Simulation summary

With CCSD(T)//ωB97X-D3(BJ), we obtain for the gas-phase DEA reaction CFClBrI + e⁻ → CFClBr⁻ + I (remark: not checked against measurements) a thermochemical threshold energy at 0 K of -0.39 eV.
With ωB97M-V/SMD//B3LYP-D4 with no outer waters, we obtain for the aqueous equilibrium [WO3(OH)]⁻ + C2H5NO2 ⇌ [WO2(C2H4NO2)(OH)2]⁻ (ligand, in any protonation state: glycinate) (remark: not checked against measurements, and ωB97M-V/SMD's mean absolute error on binding constants is 8.1 log units) a log10 of the equilibrium constant at 25 °C of 3.3 and a standard Gibbs energy of reaction at 25 °C of -18.9 kJ/mol.
Calculations on H2 adsorbed on a full inhibitor layer of butanal (bound by butanal → C4H7O* + ½ H2; 4.0 per nm²) on bare W(110) (1.48 nm² cell, gas at 10 Pa) with transition-state theory on optB88-vdW//r²SCAN+rVV10 (remark: r2SCAN+rVV10 missed its lab check on layers' densities and losses) yield a log10 of the equilibrium fractional coverage by the intact molecule, ignoring reactions (250 °C) of -8.0.
With RPBE//rev-vdW-DF2, we obtain for SiHCl2* → SiHCl* + Cl* on Si-terminated HfSi(210) (b < c < a) (remark: not checked against measurements) a reaction energy (each species adsorbed separately) of -0.41 eV.
Calculations on an O atom (bonded to 2 Ga and 1 Zn; 1.96 Å from the defect) at interstitial H (charge +1; as a hydroxyl; nearest metals Ga at 2.4 Å, Ga at 2.7 Å, In at 2.7 Å, Zn at 2.8 Å and Ga at 2.9 Å) in amorphous multicomponent oxide with In, Ga and Zn cations in a mole ratio of 2:3:1 with HSE06 on r²SCAN geometries (remark: such values missed their lab check; a learned potential made the glass) yield a quadrupole coupling C_Q of ¹⁷O of 4.61 MHz.
With r²SCAN ΔSCF on r²SCAN+rVV10 geometries, we obtain for a surface O atom (bonded to 3 Ti; 1.4 Å below the surface's top heavy atom; one of 6 alike) of bare (101) surface of anatase TiO2 a core-level O 1s binding energy (from the vacuum level, calibrated to one measured line) of 535.66 eV, a core-level O 1s binding-energy shift (relative to the substrate's own line) of 0.08 eV, an initial-state part of the O 1s shift (relative to the substrate's own line) of -0.14 eV and a final-state (screening) part of the O 1s shift (relative to the substrate's own line) of 0.22 eV.
Calculations on Fe-doped polar orthorhombic ZrO2 (Pca2₁) with Fe on 18.8% of cation sites and charge-compensating vacancies on 4.69% of O sites (zero stress, single Zr26Fe6O61 SQS, homogeneous polarization switching via the tetragonal phase) with DFT-r2SCAN (remark: not checked against measurements; includes an atom's hop to another site; probably an upper bound; an electronic state is unsure) yield a switching barrier of 15.9 meV per formula unit.
With r²SCAN+rVV10, we obtain for tetrakis(dimethylamido)hafnium adsorbed on a full inhibitor layer of acetylacetone (enol) (bound by Hacac + OH* → C5H7O2* + H2O; 3.3 per nm²) on amorphous HfO2 with 6.7×10¹⁴ OH/cm² (1.19 nm² of surface per supercell) (remark: one patch of a glass that a learned potential made) a shortest distance from the molecule's H to an inhibitor's C of 2.53 Å, a height of the precursor's Hf above the undisturbed layer's top heavy atom of 2.4 Å and a net Bader charge of the adsorbed molecule of -0.01 e.
With optB88-vdW//rev-vdW-DF2, we obtain for the reaction CNH* → NH* + C* on Si-terminated TaSi2(10-12) (remark: not checked against measurements; the surface itself rearranges) a reaction energy (each species adsorbed separately) of -0.63 eV.
Calculations on the reaction P-O + HF → P-F + H-O of one molecule with one P-O bond in PSG with a cation fraction P/(P + Si) of 1/9 (model Si32P4O74) (one bond selected for low ETS, r = 1.58 Å, CN(attacked P) = 4 O, CN(leaving O) = 2 P, θ(P–O–P) = 132°) with r²SCAN+rVV10 (remark: this method missed its lab check on reaction energies; the glass is a bond-switching model) yield a reaction energy (from the free gas and the empty glass, negative if favourable) of -0.46 eV.
Calculations on a polycrystalline CsCl-type RhAl interconnect line with a 1 nm nonconducting liner (trench twice as deep as wide, 295 K, diffuse walls, grain length a third of the conductor's width) with PBEsol + a Boltzmann-Landauer line model (remark: not checked against measurements; some of the line model's inputs missed their lab checks; the grain boundaries' resistance may not be converged) yield a resistance per length (12 nm wide trench) of 5960 Ω/μm.
Calculations on an O atom (of a hydroxyl; neighbours Zn at 2.13 Å (which has 4 O), In at 2.17 Å (5 O), In at 2.39 Å (5 O); H at 1.018 Å; 1.02 Å from the defect) at interstitial H (charge +1; as a hydroxyl; nearest metals In at 2.5 Å, Zn at 2.5 Å, In at 2.7 Å, In at 2.7 Å and Zn at 2.7 Å) in amorphous multicomponent oxide with In, Ga and Zn cations in a mole ratio of 1:1:2 (1 eV broadening, energies calibrated against the measured ZnO peak) with LAK with a full core hole on r²SCAN geometries (remark: not checked against measurements; a learned potential made the glass) yield a peak cross-section of the O K-edge absorption (1st of 3 peaks) of 1.03 Mb, a peak cross-section of the O K-edge absorption (2nd of 3 peaks) of 1.31 Mb and a peak cross-section of the O K-edge absorption (3rd of 3 peaks) of 0.38 Mb.
With ωB97X-D3(BJ), we obtain for gaseous MoH(OC6H5)Cp2 a dipole moment of 4.62 D.
With a mean-field microkinetic model on rev-vdW-DF2 (worse than guessing on published processes), we obtain for thermal ALD, film: Mo3Si, starting surface: Mo3Si(110), Si-terminated, pulse sequence: MoOCl4, SiHCl3, H2 (doses: 10 Pa for 2 s then 100 Pa for 10 s then 100 Pa for 10 s, with 5 s purges) (remark: this model missed its lab check; some by-products' volatility is assumed; saturation is unsure, as dense layers rebuild the surface; etching; that may be false, as this functional puts deposition too far uphill; the amount may depend on the film's assumed reach; etching may be this functional's error) a net Mo growth per cycle (400 °C) of -2.2 atoms/nm² and a net Si growth per cycle (400 °C) of -0.74 atoms/nm².
With scalar-relativistic PBE0, we obtain for an isolated pair of neutral Mo and Pb atoms (lowest electronic state found, relative to the separate atoms) (remark: not checked against measurements) an interaction energy (0.4 Å apart) of 7846.0 eV, an interaction energy (0.45 Å apart) of 5482.0 eV, an interaction energy (0.5 Å apart) of 3932.5 eV, an interaction energy (0.6 Å apart) of 2175.0 eV, an interaction energy (0.7 Å apart) of 1270.0 eV and an interaction energy (0.8 Å apart) of 755.4 eV.
With RPBE//r²SCAN+rVV10, we obtain for the reaction O(surface) + Cl2(g) → 2 Cl(surface) + 1/2 O2(g) on initially bare α-Al2O3(0001), after replacing 2.9 O per nm² by 2 Cl each (1.37 nm² cell) (remark: not checked against measurements) a mean reaction energy (from zero up to this coverage) of -0.87 eV.